| Crystal | Space group | Case | Functional | Result |
|---|---|---|---|---|
| LuNi4Ga2Al | R-3m | +1% biaxial strain in the (10-10) plane | DFT (PBEsol) | density of states N(E) averaged over approximately E_F ± 0.2 eV 0.493 states/eV per atom; strain-induced change in total energy 1.532 meV/atom; average of the two in-plane principal stresses (tension taken as positive) 1.812 GPa |
| PdNi4Ag | F-43m | on the lattice of PdCu4Ag | MS-B86bl | density of states N(E) averaged over approximately E_F ± 0.2 eV 0.800 states/eV per atom; spin polarisation of the electronic states near the Fermi level -55.39 %; largest on-site spin moment 0.646 μ_B |